formula; space group; system; functional; remark; highest optical phonon frequency at Γ [cm-1]
MgCl₂ (magnesium chloride); #136; -; r²SCAN; without LO-TO splitting; 315
Ga2AlN3; P3m1; +4.5% biaxial strain in the (0001) plane, other dimensions held; MACE-MPA-0+D3(BJ) (machine-learned potential); without LO-TO splitting; 706